[DFT-HSE06] Mg2AsN3 (Imm2): computed minimum direct band gap = 2.65 eV
[r2SCAN+U] F6 K4 Mn1 (R3̄c, no. 167): volume = 17 Å3/atom
[DFT (LDA)] CsCl-type osmium monosilicide (110) surface: γ_surf = 2.1 J/m^2
[DFT-r2SCAN] CoPd8 (I4/mmm), (301) surface: γ_surf = 1.6 J/m^2
[DFT-r2SCAN] Ce1 In5 Rh1 (P4/mmm, no. 123): density = 8.21 g/cc, E_compound − E_competing phases = -28 meV per atom, energy of cohesion = 3.63 eV per atom, electronic density of states at the Fermi level N(E_F) = 0.49 per eV per atom
[HSE06+D3] Cu2 Ge1 Hg1 Se2 Te2 (C2, no. 5): computed bandgap energy = 0.6 eV
[DFT-r2SCAN] Cu2 O14 Sr9 Zn4 (C2/m, no. 12): density = 5.21 g/cc, E_compound − E_competing phases = 2 meV per atom, energy of cohesion = 4.77 eV per atom
[DFT-r2SCAN] Cd8Te7S (F-43m): r2SCAN-calculated ε_inf = 7.40
[DFT-r2SCAN] Mg3 Pd1 (P6₃/mmc, no. 194): formation energy = -0.4 eV per atom
[DFT-HSE06] MgSnF4 (C2): computed minimum direct band gap = 4.49 eV
[DFT-r2SCAN] Hf3ZrN (Cm), (001) surface: γ_surf = 1.9 J/m^2
[DFT-r2SCAN] Cs4OBr2 (I4/mmm): G-modulus = 5 GPa, Young's modulus E = 13 GPa
[DFT-r2SCAN] MgHfO3 (R3c): ECS flatness = 1, Wulff-shape surface energy Σγ_hkl A_hkl/ΣA_hkl = 1.87 J/m^2
[DFT-r2SCAN] Ca2 Cd1 Te3 (Pnma, no. 62): formation energy = -1.3 eV per atom
[r2SCANh] Ca3 Pd2 Sn2 (Pbcm, no. 57): density = 5.43 g/cc, E_compound − E_competing phases = -26 meV per atom
[r2SCAN+rVV10] Y2TiN (Immm) (remark: the magnetic order is undecided): largest local moment = 0.18 μ_B, μ_0M_s = 0.04 T, absolute DOS spin polarization at E_F = 4 %
[the study of a defect in HSE06 (with r2SCAN's lattice and size correction)] Hg2 Mo1 O6 Se1 (Pbcm, no. 57), H interstitial (Hᵢ): min(E_T − E_V, E_C − E_T) for the deepest defect level in HSE06 = 1.43 eV, E_C − E_D of interstitial hydrogen (HSE06) = 1.43 eV, HSE06 formation energy of H_i⁺ at the VBM (H₂ gas reference) = -1.35 eV
[G0W0 from r2SCAN] ordered Mg₀.₂₅Zn₀.₇₅S (P4̄3m, no. 215): offset of the lowest direct bandgap above the fundamental bandgap in one-shot GW before excitonic corrections = 0.00 eV
[DFT-HSE06] O6 Sn1 Ti2 (P3̄1m, no. 162): smallest HSE06 direct gap between the first and second conduction bands near the band edge (up to 5 eV) = 1.14 eV
[DFT-r2SCAN] Bi1 Co2 O6 (P3̄1m, no. 162), neutral vacancy on the O sublattice (V_O): M_tot(with vacancy) − M_tot(pristine) = 3.19 μ_B
[DFT-r2SCAN] HfS (Fm-3m): volume = 17 Å3/atom
[r2SCAN+U] ludwigite-type Ni₂GaO₂(BO₃): formation energy = -1.9 eV per atom
[a learned potential (on structures that it relaxed and DFT didn't)] Ba2 O9 V3 (P2₁, no. 4), ion: H, by: interstitial, directions: 1: hydrogen interstitial migration energy along the most favorable pathway (machine-learning potential) = 0.159 eV
[r2SCAN+rVV10] Rh1 Sr3 Zn3 (C2/m, no. 12): volume = 27 Å3/atom